Compound & Case & Method & Remark & Bond length O-Si [Å] & Bond length O-Co (to the adsorbate) [Å] \\
\hline
α-cristobalite SiO2(101) with 4.9 single silanols per nm² & surface O atom (bonded to Si, and to Co of the adsorbate; 0.3 Å below the adsorbate-free surface's top heavy atom) beside the adsorbed product of the step O-Co(C5H5)* + H2S → O-Co(SH)* + CpH (earlier: CoCp2 binds at O-H and loses Cp as CpH), coverage 0.61 per nm² & r2SCAN+rVV10 & the product may have lower forms & 1.59 & 1.83 \\